DFT-r2SCAN predicts that interstitial Ru in rhombohedral BaTiO3 (R3m) has a net atomic charge of Ru from Bader analysis, defect charge state +6 of 1.91 e, a net atomic charge of Ru from Bader analysis, defect charge state +5 of 1.79 e, a net atomic charge of Ru from Bader analysis, defect charge state +4 of 1.59 e, a net atomic charge of Ru from Bader analysis, defect charge state +3 of 1.36 e, a net atomic charge of Ru from Bader analysis, defect charge state +2 of 1.04 e and a net atomic charge of Ru from Bader analysis, defect charge state +1 of 0.74 e.
rev-vdW-DF2 predicts that rhodium replacing one titanium atom 1.3 Å below the silicon-terminated (021) face of C49-TiSi2 (axis setting a < c < b) (remark: the real surface would probably be partly covered by its own adatoms) has a Rh height above the topmost atoms of the clean surface of -1.57 Å, a distance of Rh from the ideal lattice position of 0.37 Å, a shortest d(Rh–Si) of 2.39 Å, a Rh Bader charge of -0.88 e and a largest host-lattice atomic displacement u_max of 0.34 Å.
RPBE//r2SCAN+rVV10 gives the etch step (*Ge)GeBr3 + HBr(g) → *GeH + GeBr4(g) (HBr breaking the last Ge-Ge back bond; once the site has reacted with 2 Br2) on Ge(100)-2×1 with the dangling bond of every dimer atom saturated by one Br (simulation cell of 1.28 nm²) (remark: r2SCAN+rVV10 missed its lab check on barriers; a barrierless path may exist; a higher saddle may lie on the way; includes the strain of a crowded layer; may include the relief of strain in an etched pit; other bonds change too; the saddle covers only a later part of the step; the saddle covers only part of the step) a backward activation energy Ea,b (adsorbed products as reference) of 2.87 eV.
r2SCAN+rVV10 gives a bilayer of PtSSe (S-Pt-Se from the bottom) on ZrS2 sliding from AbC AbC to AbC BcA stacking (sites lettered from the bottom, anions in capitals, strained to a common lattice) (remark: not checked against measurements) an interlayer binding energy (AbC AbC stacking) of 19.03 meV Å⁻², an interlayer sliding barrier out of the AbC AbC stacking of 31.62 meV per unit cell, an Eb per area for sliding from AbC AbC stacking order of 2.757 meV Å⁻², a barrier to interlayer sliding from the AbC BcA stacking order of 7.70 meV per unit cell and a peak interlayer shear stress out of AbC AbC stacking of 587 MPa.
DFT-r2SCAN gives a Zn atom (bonded to 4 O; 3.55 Å from the defect) at interstitial H (charge -1; as a hydroxyl; nearest metals Zn at 2.4 Å, Ga at 2.6 Å, Zn at 2.6 Å, Ga at 2.6 Å and Zn at 3.0 Å) in amorphous gallium-zinc oxide (1:2 Ga:Zn) (remark: such values missed their lab check; a learned potential made the glass; metals trap two of the electrons, and in HSE06 such forms are almost never as stable as charge +1; the sign means little, as η is near 1) a ⁶⁷Zn quadrupole coupling C_Q (eQV_zz/h) of 22.5 MHz and a quadrupolar asymmetry of 0.95.
r2SCAN+rVV10 predicts that polar o-Hf0.5Zr0.5O2 co-doped on the cation sublattice with Ga (3.12%) and P (3.12%) (zero stress, single Hf15Zr15GaPO64 SQS, single domain, axis 1 ∥ long axis, axis 3 ∥ P (fluorite reference)) (remark: not checked against measurements) has a stiffness coefficient C44 of 82 GPa, a stiffness coefficient C55 of 75 GPa and a stiffness coefficient C66 of 110 GPa.
transition-state theory on r2SCAN+rVV10 gives the reaction Si-CH3 + H2S → Si-SH + CH4 of one molecule with one Si-CH3 bond in porous low-k organosilicate glass (SiCOH) with two methyl groups per three Si atoms (simulated as Si27C18O45H54) (at one 1.84 Å bond picked as typical, with the attacked Si bonded to O at 1.62, O at 1.62, O at 1.64 and C at 1.84 Å, and the leaving C to H at 1.09, H at 1.09, H at 1.10 and Si at 1.84 Å at angles of 111°, 111° and 111° to the bond) (remark: not checked against measurements; the glass is a bond-switching model; no tunnelling or back reaction) a pre-exponential factor including the ZPE term at 900 °C (log10 of the value in s⁻¹) of 11.2.
HSE06 + transition-state theory with r2SCAN prefactors predicts that V_O defect in amorphous InGaZnO4 with a low density of 5.24 g/cm³ (independent structural model 3 with 168 atoms) (remark: a learned potential made the glass; not checked against measurements; corrected for the glass's own relaxation) has an activation energy for defect diffusion (charge +2, 100–400 °C) of 1.65 eV and a lg(D0 / cm² s⁻¹), charge state +2, Arrhenius fit over 100–400 °C of -0.1.